Computed values

gas-phase reaction TiF₄(NH₃)⁻ → TiF₄⁻ + NH₃; ωB97M-V//ωB97X-D3(BJ) (remark: not checked against measurements); E_diss at 0 K: 0.23 eV
bare Ir(111), surface Ir atom (bonded to 9 Ir, and to I and Ti of the adsorbate; 0.1 Å above the adsorbate-free surface's top heavy atom; one of 2 alike) beside reacted TiI4 (split into I2Ti (on Ir) and 2 × I (on Ir)), coverage 0.98 per nm²; PBEsol ΔSCF on r2SCAN+rVV10 geometries (remark: its lab check passed, but had no case like this; other products may be lower); iridium 4f7/2 electron binding energy below the Fermi level after calibration against a single experimental peak: 60.50 eV; Ir 4f7/2 binding energy shift relative to the substrate peak: -0.31 eV
F on O's site in amorphous InGaZnO4, at an O site originally bonded to In at 2.05 Å, In at 2.06 Å, In at 2.12 Å; HSE06 (relaxed in HSE06) (remark: a learned potential made the glass; not checked against measurements; one site in one model; includes a lasting rearrangement of the glass); (1+/1-) charge transition level below the CBM: -1.12 eV
amorphous GaZnO_x (Ga/Zn = 1/1), 17 non-hydroxyl O atoms (those within 4 Å of the defect) at an O vacancy holding two H (charge +2; as one H on metal and a hydroxyl; the missing O was bonded to 2 Ga and 1 Zn; nearest metals Ga at 1.7 Å, Ga at 2.1 Å, Zn at 2.2 Å, Zn at 3.3 Å and Zn at 3.5 Å); r²SCAN (remark: not checked against measurements; a learned potential made the glass; without the cell's charged background, about 0.2 eV higher per unit of positive charge); mean initial-state chemical shift in O 1s binding energy with respect to the same sites in the defect-free host: 0.06 eV